DFT results

Formula & Symmetry & Case & Theory & Calculated largest energy gap near the Fermi level [eV] & Calculated HOMO-LUMO energy gap ΔE$_{HL}$ [eV] & measured \\
\hline
CsLaS$_2$ & R$\bar{3}$m, no. 166 & Sb incorporated on the S sublattice (Sb$_\text{S}$), 1 of 14 replaced & DFT (PBE) & 1.424 & 0.000 & - \\
wurtzite magnesium telluride & - & Sb incorporated on the Te sublattice (Sb$_\text{Te}$), 1 of 18 replaced & DFT (PBE) & 2.196 & 0.000 & undoped MgTe (β, wurtzite, P63mc): band gap = 3.49 eV (direct) \\
platinum(II) sulfide & P4$_2$/mmc, no. 131 & P incorporated on the S sublattice (P$_\text{S}$), 1-in-16 doping, with -0.75% equibiaxial strain parallel to (001) & DFT (PBEsol) & 0.559 & 0.000 & undoped PtS (tetragonal, B17, P42/mmc): optical gap = 0.8 eV (polycrystal) \\
zinc blende titanium carbide & - & N incorporated on the C sublattice (N$_\text{C}$), dopant: N, 25% & HSE06 hybrid DFT & 0.817 & 0.000 & - \\